Formula & Space group & Theory & Result \\
\hline
Ni-Rh compound Ni$_8$Rh & #139 & r2SCAN & nearest neighbours (Ni–Ni) 2.45 Å; nearest neighbours (Ni–Rh) 2.51 Å \\
Ba$_4$ZnSi$_3$ (barium zinc silicide) & #25 & r2SCAN & absorption of a small sphere in water (400 to 700 nm) 16 μm²/μm³; absorption of a small sphere in water (700 to 1350 nm) 6.3 μm²/μm³ \\
Ca-Mg-Au compound CaMgAu & #129 & r2SCAN & states at the Fermi level per eV per atom of its element (Ca 3d) 0.59; states at the Fermi level per eV per atom of its element (Au 5d) 0.041 \\
Ru$_5$Ga$_4$Ge (ruthenium gallium germanide) & #123 & r2SCAN & states at the Fermi level 0.77 per eV per atom \\